Simulation summary

crystal & symmetry & functional & result \\
\hline
tetragonal Ti2Au2Al & I4/mmm & DFT-PBEsol & formation energy -0.42 eV atom⁻¹ \\
orthorhombic BiHg2Cl5 & Pmc21 & DFT-HSE06 & computed minimum direct band gap 3.36 eV \\